We ran HSE06-D3(BJ) on r²SCAN+rVV10 geometries on an antiparallel bilayer of GaS in AbbA AccA stacking (site letters run upward through the stack, cations lowercase and anions uppercase) (remark: not checked against measurements; sensitive to the layer spacing, which this method didn't relax) and found that its energy relative to AbbA BaaB stacking is 88.84 meV per unit cell.